reaction H2O2 + Se(GeH3)(GeH2OH) → H2O + Se(GeH3)(OGeH2OH) in aqueous solution, undissociated species, c = 1 mol/L, pure H2O as implicit solvent only by ωB97M-V/SMD//B3LYP-D4 (remark: checked against only a few measurements) => reaction free energy at 25 °C -188.1 kJ/mol, electronic reaction energy -202.2 kJ/mol
reaction SiF3(CH2CH3) + HF → CH3(CH3) + SiF4 in aqueous solution, undissociated species, c = 1 mol/L, pure H2O as implicit solvent only by r²SCAN-D4/SMD//B3LYP-D4 (remark: checked against only a few measurements; the continuum hydrates HF too weakly) => reaction free energy at 25 °C -109.9 kJ/mol
reaction NH2OH + Si2H6 → SiH2(ONH2)(SiH3) + H2 in aqueous solution, undissociated species, c = 1 mol/L, pure H2O as implicit solvent only by DLPNO-CCSD(T)/CBS//B3LYP-D4 plus ωB97M-V/SMD solvation (remark: checked against only a few measurements) => reaction free energy at 25 °C -40.4 kJ/mol
aqueous-phase reaction between H2O and SiF3(OAl(OH)2(H2O)) producing SiF3(OH) and Al(OH)3(H2O), undissociated species, c = 1 mol/L, pure H2O as implicit solvent only by ωB97M-V/SMD//B3LYP-D4 (remark: checked against only a few measurements) => reaction free energy at 25 °C 27.1 kJ/mol, electronic reaction energy 51.0 kJ/mol
reaction NH2OH + SiH(SiH3)(OSiH3)2 → Si(ONH2)(SiH3)(OSiH3)2 + H2 in aqueous solution, undissociated species, c = 1 mol/L, pure H2O as implicit solvent only by ωB97M-V/SMD//B3LYP-D4 (remark: checked against only a few measurements) => reaction free energy at 25 °C -82.8 kJ/mol, electronic reaction energy -87.8 kJ/mol
reaction H2O2 + GeF(OH)(SiH3)2 → H2O + GeF(OH)(SiH3)(OSiH3) in aqueous solution, undissociated species, c = 1 mol/L, pure H2O as implicit solvent only by ωB97M-V/C-PCM//B3LYP-D4 (remark: checked against only a few measurements) => reaction free energy at 25 °C -456.1 kJ/mol
the aqueous reaction HCl + GeH(OH)(SiH3)2 → H2O + GeHCl(SiH3)2, undissociated molecules at 1 mol/L in pure water, no explicit solvent by PBE0-D3(BJ)/SMD//B3LYP-D4 (remark: checked against only a few measurements) => reaction free energy at 25 °C -61.7 kJ/mol
reaction HOCl + SiH(OH)(GeH3)2 → HCl + SiH(OH)(GeH3)(OGeH3) in aqueous solution, undissociated species, c = 1 mol/L, pure H2O as implicit solvent only by LC-ωPBE-D3(BJ)/SMD//B3LYP-D4 (remark: checked against only a few measurements) => reaction free energy at 25 °C -368.4 kJ/mol
reaction H3PO4 + Sn(OH)(OSnOH) → P(O)(OH)2(OSnOH) + Sn(OH)2 in aqueous solution, undissociated species, c = 1 mol/L, pure H2O as implicit solvent only by r²SCAN-D4/SMD//B3LYP-D4 (remark: checked against only a few measurements) => reaction free energy at 25 °C -44.5 kJ/mol
exchange reaction Hf(OH)3(OHfF2(OH)) + H3PO4 → P(O)(OH)2(OHfF2(OH)) + Hf(OH)4 in aqueous medium, undissociated species, c = 1 mol/L, pure H2O as implicit solvent only by LC-ωPBE-D3(BJ)/SMD//B3LYP-D4 (remark: checked against only a few measurements) => reaction free energy at 25 °C -15.2 kJ/mol
reaction H2O + Al(OH)2(AsH2)(H2O) → AsH3 + Al(OH)3(H2O) in aqueous solution, undissociated species, c = 1 mol/L, pure H2O as implicit solvent only by ωB97M-V/C-PCM//B3LYP-D4 (remark: checked against only a few measurements) => reaction free energy at 25 °C -84.5 kJ/mol
the aqueous reaction H2O2 + Ge(OH)(SiH3)3 → H2O + Ge(OOH)(SiH3)3, undissociated molecules at 1 mol/L in pure water, no explicit solvent by DLPNO-CCSD(T)/CBS//B3LYP-D4 plus ωB97M-V/SMD solvation (remark: checked against only a few measurements) => reaction free energy at 25 °C 1.0 kJ/mol
the aqueous reaction HF + SiF3(SiF3) → SiHF3 + SiF4, undissociated molecules at 1 mol/L in pure water, no explicit solvent by PBE0-D3(BJ)/SMD//B3LYP-D4 (remark: checked against only a few measurements; the continuum hydrates HF too weakly) => reaction free energy at 25 °C -149.0 kJ/mol
the aqueous reaction H2O2 + Sc(OH)2(OScF(OH)(H2O))(H2O) → ScF(OH)(OOH)(H2O) + Sc(OH)3(H2O), undissociated molecules at 1 mol/L in pure water, no explicit solvent by ωB97M-V/C-PCM//B3LYP-D4 (remark: checked against only a few measurements) => reaction free energy at 25 °C 26.1 kJ/mol
aqueous reaction CH3C(O)OOH + H16GeO2Si9 (SMILES O[Si]1(O)[SiH]2[SiH2][SiH]3[SiH2][SiH]([SiH2]2)[SiH2][GeH]1[SiH2]3) → CH3COOH + H16GeO3Si9 (SMILES O[Si]1(O)[O][GeH]2[SiH2][SiH]3[SiH2][SiH]([SiH2][SiH]1[SiH2]3)[SiH2]2), undissociated species, c = 1 mol/L, pure H2O as implicit solvent only by r²SCAN-D4/SMD//B3LYP-D4 (remark: checked against only a few measurements) => reaction free energy at 25 °C -432.9 kJ/mol
reaction H2O + Si(OH)3(SiH2PH2) → Si(OH)4 + SiH3(PH2) in aqueous solution, undissociated species, c = 1 mol/L, pure H2O as implicit solvent only by PBE0-D3(BJ)/SMD//B3LYP-D4 (remark: checked against only a few measurements) => reaction free energy at 25 °C -106.4 kJ/mol